DFT results

[GGA-PBE] W2Zr2S6TeSe, sheet (remark: doubtful: it includes the strain energy of another functional's geometry): formation energy = -0.91 eV/atom
[PET-MAD-S 1.6 (machine-learned potential)] hexagonal trisodium phosphide [P6₃/mmc]: formation energy = -0.47 eV/atom [expt.: formation enthalpy -0.347 eV/atom (Na3As type)]
[GGA-PBE] monoclinic Be₆TeSe₅ [Cm]: formation energy = -0.71 eV/atom
[r2SCAN meta-GGA] rhombohedral GaInAlScO₆ [R3]: formation energy = -2.72 eV/atom
[PET-MAD-S 1.6 (machine-learned potential)] LiIn [Pm-3m]: formation energy = -0.34 eV/atom
[PBE+D3(BJ)] rhombohedral Zn₂PBr [R3m], 2D sheet, 1-layer slab: formation energy = -0.35 eV/atom
[SevenNet-0 (machine-learned potential)] Cd3Zn3S4Se2 [P3m1]: formation energy = -0.68 eV/atom
[DFT-LDA] In2NbVO6 [R-3] (remark: doubtful: it includes the strain energy of another functional's geometry): formation energy = -2.25 eV/atom
[GGA-PBEsol] rhombohedral Cu₃InO₂ [R-3m]: formation energy = -0.43 eV/atom
[PET-MAD-S 1.6 (machine-learned potential)] RbSrCl3 [P4/mbm]: formation energy = -2.61 eV/atom
[MS2] ordered Sn₀.₅Ge₀.₅Se₂, 2D sheet (remark: doubtful: it includes the strain energy of another functional's geometry): formation energy = -0.26 eV/atom
[PBEsol+D3(BJ)] orthorhombic Sb2Se3 [Pnma] (remark: doubtful: it includes the strain energy of another functional's geometry): formation energy = -0.22 eV/atom [expt.: formation enthalpy -128.7 kJ/mol, or -0.2668 eV/atom (298.15 K, weighted average of two determinations, calorimetry)]
[SevenNet-0 (machine-learned potential)] monoclinic ordered Ga₀.₂₅Al₀.₇₅As₀.₅P₀.₅ [Pm]: formation energy = -0.52 eV/atom
[PET-MAD-S 1.6 (machine-learned potential)] rhombohedral ordered Si₀.₂₅Ge₀.₇₅ [R3m]: formation energy = 0.01 eV/atom
[GGA-PBE] monoclinic ordered AgAsS₁.₅TeSe₀.₅ [Cm]: formation energy = 0.03 eV/atom
[PET-OMAD-S (machine-learned potential)] wurtzite gallium monoarsenide: formation energy = -0.31 eV/atom [expt.: GaAs (F-43m): formation enthalpy -17 kcal/mol (298 K)]